Within r²SCAN, an O atom (bonded to 1 In, 1 Ga and 2 Zn; 2.51 Å from the defect) at an O vacancy holding two H (charge +2; as one H on metal and a hydroxyl; the missing O was bonded to 2 In, 1 Ga and 1 Zn; nearest metals Ga at 1.7 Å, Zn at 2.0 Å, In at 2.6 Å, In at 2.9 Å and Ga at 3.1 Å) in low-density amorphous InGaZnO4 (5.53 g/cm³) (remark: not checked against measurements; a learned potential made the glass; without the cell's charged background, about 0.2 eV higher per unit of positive charge; with the core hole its sign may differ) is found to have an O 1s binding energy shift without final-state effects, relative to the O average in the defect-free film of 0.32 eV and a ΔE_B(O 1s, initial state) with respect to the same site in the defect-free cell of 0.25 eV.